1. intermetallic IrSn₄ (P4/nbm), (100)-oriented surface, slab thickness = 6.3 Å: PET-OMAD-S (machine-learned potential) γ_surf 0.68 J m-2
2. intermetallic MnAu₄Ag (P4/mmm), (101)-oriented surface, slab thickness = 6.3 Å: vdW-DF-C09 (remark: not the ground state; doubtful: it includes the strain energy of another functional's geometry) γ_surf 1.91 J m-2
3. cesium silver copper bromide (Cs₂AgCuBr₆) (I4/mmm), (100)-oriented surface, slab thickness = 11.1 Å: DFT (r2SCAN) γ_surf 0.18 J m-2
4. barium indium oxide (Ba₄In₂O) (I4₁/amd), (001)-oriented surface, slab thickness = 7.6 Å: hybrid DFT (HSE06) (remark: doubtful: it includes the strain energy of another functional's geometry) γ_surf 0.46 J m-2
5. intermetallic Mg₅Bi (R32), (101̄0)-oriented surface, slab thickness = 8.0 Å: MACE-MPA-0 (machine-learned potential) γ_surf 0.52 J m-2
6. intermetallic Pd₂Cu (I4/mmm), (001)-oriented surface, slab thickness = 11.0 Å: PET-OMat-S (machine-learned potential) γ_surf 1.50 J m-2
7. SrSnS₂F (P4/nmm), (100)-oriented surface, slab thickness = 3.9 Å: hybrid DFT (HSE06) (remark: doubtful: it includes the strain energy of another functional's geometry) γ_surf 0.42 J m-2
8. La₂AsTe (R3̄m), (101̄0)-oriented surface, slab thickness = 11.4 Å: DFT-PBEsol γ_surf 1.19 J m-2
9. Sr3Au4Al2 (C2/m), (010) surface, 6.9 Å film: hybrid DFT (HSE06) (remark: doubtful: it includes the strain energy of another functional's geometry) γ_surf 0.83 J m-2
10. NbNi3 (Pmmn), (001) surface, 13.5 Å film: SevenNet-l3i5 (machine-learned potential) γ_surf 2.16 J m-2
11. intermetallic CrIr₃ (Pm3̄m), (311)-oriented surface, slab thickness = 6.8 Å: r2SCAN+rVV10 (remark: doubtful: it includes the strain energy of another functional's geometry) γ_surf 3.60 J m-2
12. copper cadmium gallium sulfide (CuCdGaS₃) (Cm), (010)-oriented surface, slab thickness = 7.7 Å: WC (remark: doubtful: it includes the strain energy of another functional's geometry) γ_surf 0.43 J m-2
13. HNiOCl (P6₃mc), (112̄0)-oriented surface, slab thickness = 6.6 Å: DFT (r2SCAN) γ_surf 0.50 J m-2
14. Tl2Pd3Se4 (Fmmm), (001) surface, 12.0 Å film: DFT (r2SCAN) γ_surf 0.11 J m-2
15. Pt6Ag5 (C2/m), (100) surface, 7.4 Å film: DFT-PBEsol γ_surf 1.93 J m-2
16. K₂PdF₃Br (Amm2), (010)-oriented surface, slab thickness = 14.8 Å: DFT (r2SCAN) γ_surf 0.41 J m-2
17. potassium chloride (KCl₂) (C2/m), (010)-oriented surface, slab thickness = 8.7 Å: DFT (r2SCAN) γ_surf 0.31 J m-2
18. intermetallic Pd₃AuSn (C2/c), (001)-oriented surface, slab thickness = 6.9 Å: vdW-DF-cx (remark: doubtful: it includes the strain energy of another functional's geometry) γ_surf 1.47 J m-2
19. Fe3Sn (P63/mmc), (10-10) surface, 9.3 Å film: DFT (r2SCAN) (remark: doubtful: it includes the strain energy of another functional's geometry) γ_surf 1.12 J m-2
20. Co2PdNi2 (R-3m), (10-11) surface, 8.8 Å film: r2SCAN+rVV10 (remark: doubtful: it includes the strain energy of another functional's geometry) γ_surf 2.44 J m-2
21. intermetallic Mg₃AuZn₂ (P4/mmm), (110)-oriented surface, slab thickness = 9.3 Å: hybrid DFT (HSE06) (remark: doubtful: it includes the strain energy of another functional's geometry) γ_surf 0.75 J m-2
22. Zr2Co2Al (P4/mbm), (100) surface, 3.4 Å film: DFT-PBEsol γ_surf 2.09 J m-2
23. Pb₅SSe₂Te₂ (C2/m), (010)-oriented surface, slab thickness = 6.6 Å: optPBE-vdW (remark: doubtful: it includes the strain energy of another functional's geometry) γ_surf 0.58 J m-2
24. intermetallic Y₂Pd₂Cu₃ (C2/m), (100)-oriented surface, slab thickness = 8.9 Å: PET-MAD-S 1.6 (machine-learned potential) γ_surf 1.30 J m-2
25. barium palladium germanide (BaPdGe₃) (I4mm), (100)-oriented surface, slab thickness = 6.8 Å: hybrid DFT (HSE06) (remark: doubtful: it includes the strain energy of another functional's geometry) γ_surf 0.75 J m-2
26. intermetallic BaGaAl (P6̄m2), (112̄0)-oriented surface, slab thickness = 8.9 Å: DFT (r2SCAN) γ_surf 0.87 J m-2
27. MnFe2Ni3 (Amm2), (010) surface, 6.9 Å film: hybrid DFT (HSE06) (remark: doubtful: it includes the strain energy of another functional's geometry) γ_surf 1.67 J m-2
28. zirconium germanate (I4₁/amd), (110)-oriented surface, slab thickness = 11.9 Å: r2SCAN+rVV10 γ_surf 1.49 J m-2
29. intermetallic Ti₂WAl (P4/mmm), (110)-oriented surface, slab thickness = 6.8 Å: DFT (LDA) (remark: doubtful: it includes the strain energy of another functional's geometry) γ_surf 2.50 J m-2
30. cesium sodium antimonide (CsNaSb) (I4/mmm), (100)-oriented surface, slab thickness = 5.5 Å: DFT-PBEsol γ_surf 0.25 J m-2
31. titanium indium sulfide (Ti₂InS) (R3m), (112̄0)-oriented surface, slab thickness = 10.0 Å: DFT (r2SCAN) (remark: doubtful: it includes the strain energy of another functional's geometry) γ_surf 1.26 J m-2
32. cobalt tungsten silicide (Co₂WSi₂) (I4/mmm), (100)-oriented surface, slab thickness = 3.5 Å: hybrid DFT (HSE06) (remark: doubtful: it includes the strain energy of another functional's geometry) γ_surf 1.74 J m-2